Relaxed structures from a DFT study of the step Ru(chd)(CO)3 → Ru(chd)(CO)2* + CO (chd = 1,3-cyclohexadiene) on β-Si3N4(0001) with 6.0 NH2 and 6.0 NH per nm²

They can include metastable forms, forms that only their symmetry keeps from distorting, and reference structures, such as a clean host or a free molecule. Many lattices were held, and may come from another functional. Learned potentials proposed many of the starting structures, and made any amorphous part.

A slab (8 C, 53 H, 69 N, 2 O, 1 Ru and 45 Si atoms), relaxed in r2SCAN+rVV10 with the first 60 atoms held:
178
Lattice="13.1581 0 0 -6.5791 11.3953 0 0 0 23" pbc="T T F"
H 10.907 0.976 4.75
H 6.859 1.361 4.75
H 1.971 1.461 4.75
H 4.328 4.775 4.75
H 0.28 5.159 4.75
H 8.55 5.26 4.75
H -2.251 8.573 4.75
H 6.859 8.958 4.75
H 1.971 9.058 4.75
H 4.546 1.866 5.11
H -0.657 2.727 5.11
H 9.268 3.005 5.109
H -2.033 5.664 5.11
H 5.922 6.525 5.11
H 2.69 6.803 5.109
H 4.546 9.463 5.11
H -0.657 10.323 5.11
H -3.89 10.602 5.109
N 8.772 0 5.947
Si 10.487 0.212 5.947
Si 7.731 1.378 5.947
Si 1.52 2.207 5.947
N -0.203 2.392 5.947
N 4.609 2.426 5.947
N 8.752 2.779 5.947
N 2.193 3.798 5.947
Si 3.908 4.011 5.947
Si 1.152 5.177 5.947
Si 8.099 6.006 5.947
N -1.97 6.225 5.947
N 6.376 6.19 5.947
N 2.173 6.577 5.947
N -4.386 7.597 5.947
Si -2.672 7.809 5.947
Si 7.731 8.975 5.947
Si 1.52 9.804 5.947
N -0.203 9.989 5.947
N 4.609 10.023 5.947
N -4.406 10.375 5.947
N 4.386 0 7.399
N 10.985 1.02 7.399
N 1.97 1.372 7.399
N 6.782 1.406 7.399
Si 5.059 1.591 7.399
Si -1.152 2.42 7.399
Si 9.251 3.586 7.399
N -2.193 3.798 7.399
N 4.406 4.818 7.399
N 0.203 5.205 7.399
N 8.549 5.171 7.399
Si -1.52 5.39 7.399
Si 5.427 6.218 7.399
Si 2.672 7.384 7.399
N 4.386 7.597 7.399
N -2.173 8.617 7.399
N 1.97 8.969 7.399
N 6.782 9.003 7.399
Si 5.059 9.188 7.399
Si -1.152 10.017 7.399
Si -3.908 11.183 7.399
Si 7.739 1.392 8.85
N -0.219 2.391 8.843
N 4.616 2.411 8.843
N 8.759 2.794 8.844
Si 3.913 3.995 8.849
N -1.962 6.212 8.844
N 6.361 6.191 8.844
N 2.179 6.594 8.845
Si 1.506 9.807 8.85
N -0.219 9.983 8.849
N 4.612 10.009 8.85
N -4.4 10.389 8.845
N 8.771 0 8.873
Si 10.49 0.205 8.852
Si 1.505 2.208 8.852
N 2.192 3.799 8.879
Si 1.158 5.19 8.851
Si 8.087 6.007 8.851
N -4.384 7.597 8.878
Si -2.663 7.797 8.853
Si 7.739 8.985 8.852
N 10.977 1.012 10.3
N 1.957 1.377 10.304
N 6.797 1.42 10.3
Si 5.079 1.581 10.302
Si -1.165 2.407 10.303
Si 9.246 3.603 10.306
N 4.409 4.8 10.301
N 0.216 5.225 10.304
N 8.529 5.176 10.305
Si -1.505 5.386 10.305
Si 5.415 6.202 10.301
Si 2.667 7.402 10.305
N -2.168 8.595 10.31
N 1.958 8.981 10.311
N 6.796 9.004 10.308
Si 5.076 9.181 10.304
Si -1.16 9.997 10.315
Si -3.908 11.2 10.305
N -2.193 3.8 10.396
N 4.386 7.593 10.4
N -2.188 11.389 10.399
N -0.15 2.424 11.677
N 4.557 2.446 11.676
N 8.746 2.736 11.689
N -2.02 6.25 11.686
N 6.422 6.214 11.683
N 2.181 6.521 11.692
N -0.154 10.007 11.706
N 4.575 10.065 11.677
N -4.408 10.328 11.688
Si 10.487 0.241 11.78
Si 7.717 1.375 11.771
Si 1.542 2.21 11.768
Si 3.901 4.016 11.761
Si 1.14 5.157 11.767
Si 8.116 6.001 11.771
Si -2.685 7.821 11.775
Si 7.733 8.961 11.765
Si 1.538 9.843 11.759
N 8.781 0.018 11.915
N 2.196 3.802 11.93
N 8.765 7.592 11.929
H 2.966 6.421 12.339
H 4.151 1.814 12.366
H 9.497 2.701 12.379
H -0.492 3.102 12.36
H -2.428 5.614 12.372
H 6.039 6.834 12.394
H -3.643 10.27 12.364
H -0.493 10.698 12.381
H 4.797 9.576 12.535
N 6.698 1.284 13.149
H 1.583 7.997 13.123
N 10.96 1.107 13.172
N 2.11 1.388 13.173
N 4.362 4.911 13.165
N 0.129 5.084 13.164
N 8.67 5.18 13.181
N -2.26 8.73 13.166
H 2.976 8.789 13.227
N 1.969 8.938 13.224
N 6.75 8.959 13.208
H 1.844 0.426 13.32
H 11.921 1.383 13.3
H 6.029 2.023 13.305
H 8.367 4.231 13.349
H 5.352 5.06 13.307
H -0.537 5.83 13.31
H -1.296 8.978 13.331
H 6.448 9.871 13.533
H 7.138 0.982 14.006
H 10.446 1.002 14.032
H 2.097 1.921 14.032
H 3.915 4.605 14.02
H 0.601 4.836 14.023
H 8.692 5.725 14.032
H -2.742 8.525 14.029
H 7.198 8.478 13.979
H 4.259 7.443 14.392
H 2.327 6.211 14.49
C 3.881 7.405 15.422
Ru 1.646 9.531 15.365
C 2.581 6.587 15.485
C -0.184 9.967 15.468
C 2.13 11.331 15.457
O 9.04 1.027 15.692
O -1.285 10.243 15.702
H 4.522 9.477 15.837
H 0.447 6.938 15.942
C 3.671 8.806 15.948
H 4.677 6.906 15.996
C 1.426 7.411 16.011
H 2.72 5.696 16.117
C 1.63 8.285 17.124
C 2.84 9.031 17.09
H 3.05 9.789 17.837
H 0.889 8.454 17.899

A slab (8 C, 53 H, 69 N, 2 O, 1 Ru and 45 Si atoms), relaxed in rev-vdW-DF2 with the first 60 atoms held:
178
Lattice="13.1581 0 0 -6.5791 11.3953 0 0 0 23" pbc="T T F"
H 10.907 0.976 4.75
H 6.859 1.361 4.75
H 1.971 1.461 4.75
H 4.328 4.775 4.75
H 0.28 5.159 4.75
H 8.55 5.26 4.75
H -2.251 8.573 4.75
H 6.859 8.958 4.75
H 1.971 9.058 4.75
H 4.546 1.866 5.11
H -0.657 2.727 5.11
H 9.268 3.005 5.109
H -2.033 5.664 5.11
H 5.922 6.525 5.11
H 2.69 6.803 5.109
H 4.546 9.463 5.11
H -0.657 10.323 5.11
H -3.89 10.602 5.109
N 8.772 0 5.947
Si 10.487 0.212 5.947
Si 7.731 1.378 5.947
Si 1.52 2.207 5.947
N -0.203 2.392 5.947
N 4.609 2.426 5.947
N 8.752 2.779 5.947
N 2.193 3.798 5.947
Si 3.908 4.011 5.947
Si 1.152 5.177 5.947
Si 8.099 6.006 5.947
N -1.97 6.225 5.947
N 6.376 6.19 5.947
N 2.173 6.577 5.947
N -4.386 7.597 5.947
Si -2.672 7.809 5.947
Si 7.731 8.975 5.947
Si 1.52 9.804 5.947
N -0.203 9.989 5.947
N 4.609 10.023 5.947
N -4.406 10.375 5.947
N 4.386 0 7.399
N 10.985 1.02 7.399
N 1.97 1.372 7.399
N 6.782 1.406 7.399
Si 5.059 1.591 7.399
Si -1.152 2.42 7.399
Si 9.251 3.586 7.399
N -2.193 3.798 7.399
N 4.406 4.818 7.399
N 0.203 5.205 7.399
N 8.549 5.171 7.399
Si -1.52 5.39 7.399
Si 5.427 6.218 7.399
Si 2.672 7.384 7.399
N 4.386 7.597 7.399
N -2.173 8.617 7.399
N 1.97 8.969 7.399
N 6.782 9.003 7.399
Si 5.059 9.188 7.399
Si -1.152 10.017 7.399
Si -3.908 11.183 7.399
N 8.77 0 8.892
Si 10.492 0.212 8.868
Si 7.732 1.391 8.866
Si 1.51 2.202 8.868
N -0.218 2.393 8.855
N 4.614 2.41 8.855
N 8.761 2.793 8.856
N 2.192 3.799 8.898
Si 3.915 4.002 8.865
Si 1.151 5.189 8.868
Si 8.092 6.001 8.868
N -1.964 6.211 8.856
N 6.362 6.193 8.855
N 2.18 6.593 8.859
N -4.384 7.597 8.898
Si -2.66 7.804 8.869
Si 7.732 8.984 8.868
Si 1.511 9.8 8.867
N -0.218 9.984 8.861
N 4.61 10.009 8.861
N -4.398 10.387 8.857
N 10.981 1.011 10.33
N 1.954 1.373 10.333
N 6.797 1.427 10.33
Si 5.072 1.587 10.328
Si -1.156 2.41 10.329
Si 9.244 3.593 10.332
N 4.415 4.798 10.33
N 0.215 5.231 10.334
N 8.524 5.171 10.335
Si -1.512 5.393 10.332
Si 5.424 6.205 10.325
Si 2.664 7.394 10.333
N -2.162 8.593 10.339
N 1.954 8.977 10.342
N 6.794 9.009 10.338
Si 5.068 9.187 10.328
Si -1.149 9.999 10.342
Si -3.909 11.191 10.33
N -2.192 3.8 10.42
N 4.386 7.591 10.422
N -2.187 11.388 10.422
N -0.153 2.428 11.724
N 4.556 2.44 11.722
N 8.753 2.739 11.738
N -2.023 6.244 11.734
N 6.417 6.22 11.729
N 2.185 6.525 11.743
N 4.568 10.057 11.721
N -4.401 10.331 11.735
Si 10.493 0.247 11.825
Si 7.71 1.377 11.816
Si 1.546 2.203 11.812
Si 3.907 4.021 11.804
Si 1.132 5.159 11.812
Si 8.119 5.994 11.816
Si -2.68 7.827 11.819
Si 7.726 8.965 11.808
Si 1.543 9.836 11.808
N -0.157 10.011 11.754
N 8.782 0.019 11.965
N 2.197 3.803 11.979
N 8.764 7.592 11.979
H 4.121 1.799 12.405
H 9.53 2.679 12.414
H -0.489 3.134 12.398
H -2.459 5.598 12.41
H 2.989 6.408 12.383
H 6.032 6.863 12.431
H -3.614 10.25 12.402
H -0.491 10.73 12.419
H 4.83 9.564 12.579
N 10.965 1.129 13.222
N 6.68 1.271 13.2
N 2.133 1.379 13.224
N 4.366 4.93 13.215
N 0.111 5.071 13.215
N 8.688 5.17 13.234
H 1.609 7.974 13.18
N -2.263 8.756 13.214
H 11.934 1.418 13.341
H 2.999 8.803 13.294
N 1.978 8.931 13.292
N 6.733 8.964 13.264
H 1.88 0.403 13.365
H 5.995 2.008 13.356
H 8.396 4.206 13.394
H 5.366 5.083 13.352
H -0.574 5.815 13.355
H -1.29 9.011 13.374
H 6.463 9.89 13.607
H 7.183 8.459 14.031
H 7.129 0.967 14.063
H 10.458 1.005 14.095
H 2.103 1.915 14.091
H 3.925 4.601 14.076
H 0.593 4.835 14.083
H 8.694 5.719 14.094
H -2.739 8.527 14.087
H 4.261 7.421 14.508
H 2.333 6.164 14.613
Ru 1.636 9.525 15.44
C 3.876 7.391 15.545
C 2.132 11.33 15.531
C 2.574 6.568 15.61
C -0.201 9.965 15.55
O 9.061 1.028 15.778
O -1.306 10.239 15.809
H 4.515 9.477 15.943
H 0.421 6.929 16.021
H 4.677 6.897 16.132
C 1.407 7.403 16.103
C 3.658 8.8 16.056
H 2.709 5.687 16.272
C 1.594 8.292 17.215
C 2.81 9.038 17.19
H 3.016 9.808 17.939
H 0.839 8.466 17.986

A slab (8 C, 53 H, 69 N, 2 O, 1 Ru and 45 Si atoms), relaxed in PBEsol with the first 60 atoms held:
178
Lattice="13.1581 0 0 -6.5791 11.3953 0 0 0 23" pbc="T T F"
H 10.907 0.976 4.75
H 6.859 1.361 4.75
H 1.971 1.461 4.75
H 4.328 4.775 4.75
H 0.28 5.159 4.75
H 8.55 5.26 4.75
H -2.251 8.573 4.75
H 6.859 8.958 4.75
H 1.971 9.058 4.75
H 4.546 1.866 5.11
H -0.657 2.727 5.11
H 9.268 3.005 5.109
H -2.033 5.664 5.11
H 5.922 6.525 5.11
H 2.69 6.803 5.109
H 4.546 9.463 5.11
H -0.657 10.323 5.11
H -3.89 10.602 5.109
N 8.772 0 5.947
Si 10.487 0.212 5.947
Si 7.731 1.378 5.947
Si 1.52 2.207 5.947
N -0.203 2.392 5.947
N 4.609 2.426 5.947
N 8.752 2.779 5.947
N 2.193 3.798 5.947
Si 3.908 4.011 5.947
Si 1.152 5.177 5.947
Si 8.099 6.006 5.947
N -1.97 6.225 5.947
N 6.376 6.19 5.947
N 2.173 6.577 5.947
N -4.386 7.597 5.947
Si -2.672 7.809 5.947
Si 7.731 8.975 5.947
Si 1.52 9.804 5.947
N -0.203 9.989 5.947
N 4.609 10.023 5.947
N -4.406 10.375 5.947
N 4.386 0 7.399
N 10.985 1.02 7.399
N 1.97 1.372 7.399
N 6.782 1.406 7.399
Si 5.059 1.591 7.399
Si -1.152 2.42 7.399
Si 9.251 3.586 7.399
N -2.193 3.798 7.399
N 4.406 4.818 7.399
N 0.203 5.205 7.399
N 8.549 5.171 7.399
Si -1.52 5.39 7.399
Si 5.427 6.218 7.399
Si 2.672 7.384 7.399
N 4.386 7.597 7.399
N -2.173 8.617 7.399
N 1.97 8.969 7.399
N 6.782 9.003 7.399
Si 5.059 9.188 7.399
Si -1.152 10.017 7.399
Si -3.908 11.183 7.399
N 8.761 2.789 8.85
N 6.366 6.194 8.848
N 8.77 0 8.891
Si 10.49 0.214 8.862
Si 7.732 1.389 8.86
Si 1.51 2.204 8.861
N -0.217 2.396 8.85
N 4.611 2.411 8.85
N 2.191 3.8 8.897
Si 3.913 4.002 8.858
Si 1.151 5.189 8.862
Si 8.093 6.001 8.861
N -1.968 6.212 8.85
N 2.181 6.59 8.854
N -4.383 7.596 8.898
Si -2.66 7.805 8.863
Si 7.734 8.982 8.861
Si 1.513 9.801 8.863
N -0.215 9.986 8.855
N 4.606 10.011 8.855
N -4.397 10.384 8.851
N 10.987 1.013 10.317
N 1.951 1.366 10.318
N 6.791 1.433 10.318
Si 5.067 1.59 10.321
Si -1.154 2.415 10.322
Si 9.247 3.586 10.323
N 4.423 4.799 10.315
N 0.208 5.239 10.321
N 8.518 5.161 10.322
Si -1.519 5.394 10.324
Si 5.426 6.209 10.312
Si 2.668 7.389 10.324
N -2.155 8.597 10.325
N 1.956 8.97 10.332
N 6.79 9.011 10.323
Si 5.063 9.186 10.316
Si -1.144 10.005 10.333
Si -3.904 11.188 10.319
N -2.193 3.801 10.411
N 4.388 7.59 10.408
N -2.185 11.39 10.413
N -0.151 2.446 11.716
N 4.541 2.438 11.716
N 8.771 2.72 11.728
N -2.046 6.239 11.724
N 6.419 6.24 11.718
N 2.194 6.519 11.735
N -0.15 10.027 11.742
N 4.565 10.052 11.71
N -4.385 10.321 11.723
Si 10.494 0.241 11.803
Si 7.715 1.364 11.792
Si 1.548 2.208 11.787
Si 3.901 4.025 11.781
Si 1.134 5.159 11.79
Si 8.121 5.999 11.792
Si -2.686 7.831 11.796
Si 7.729 8.966 11.783
Si 1.548 9.829 11.796
N 8.787 0.011 11.947
N 2.195 3.805 11.961
N 8.761 7.594 11.967
H 3.018 6.351 12.347
H -3.567 10.164 12.35
H 4.02 1.805 12.357
H 9.587 2.581 12.354
H -0.44 3.217 12.352
H -2.566 5.601 12.358
H 6.063 6.949 12.374
H -0.437 10.804 12.375
H 4.92 9.591 12.556
N 6.66 1.25 13.146
H 1.719 7.936 13.103
H 1.97 0.352 13.202
N 10.964 1.152 13.173
N 2.16 1.356 13.16
H 11.918 1.514 13.221
H 5.915 1.948 13.207
H 8.488 4.145 13.221
N 4.361 4.971 13.158
N 0.079 5.062 13.157
N 8.715 5.143 13.168
H 5.359 5.192 13.216
H -0.666 5.765 13.193
N -2.263 8.797 13.154
N 6.725 8.98 13.226
H -1.291 9.108 13.231
N 2.01 8.919 13.262
H 3.039 8.873 13.25
H 6.508 9.918 13.577
H 7.094 1.04 14.045
H 7.161 8.454 13.989
H 10.487 1.04 14.067
H 2.079 1.82 14.065
H 3.992 4.635 14.05
H 0.534 4.927 14.06
H 8.659 5.615 14.07
H -2.663 8.558 14.06
H 2.335 6.092 14.625
H 4.273 7.314 14.577
Ru 1.634 9.463 15.387
C 2.135 11.253 15.441
C -0.186 9.91 15.477
O 9.06 0.96 15.644
C 2.541 6.51 15.628
C 3.846 7.316 15.599
O -1.289 10.184 15.74
H 0.382 6.898 15.955
H 4.487 9.404 15.96
C 1.372 7.363 16.063
C 3.621 8.735 16.06
H 4.617 6.831 16.234
H 2.64 5.636 16.306
C 1.525 8.27 17.163
C 2.744 9.01 17.162
H 0.745 8.462 17.907
H 2.935 9.791 17.905
